1. CoSi2(111) with Si–Co–Si trilayer termination and 12.8 Cl atoms nm⁻² adsorbed on the initially clean surface, periodic surface cell, 1.10 nm² in area: r²SCAN+rVV10 (remark: a rebuilt layer, which a real surface needn't reach; from a provisional projection) initial mean ICOHP of intact Co–Si backbonds, surface Co later bonded to 1 added Cl -1.99 eV, mean ICOHP of the intact Co–Si back bonds after modification, for surface Co bonded to 1 added Cl -1.89 eV
2. Ar at the Σ7 (321)[-111] STGB of bcc Mo, solute concentration at the boundary of 1 atom/0.93 nm²: DFT-PBEsol (remark: only its sign in r2SCAN was checked against measurements) Rice-Wang change in work of separation per solute atom, solute at its most stable site on either fracture surface (negative if embrittling) -6.11 eV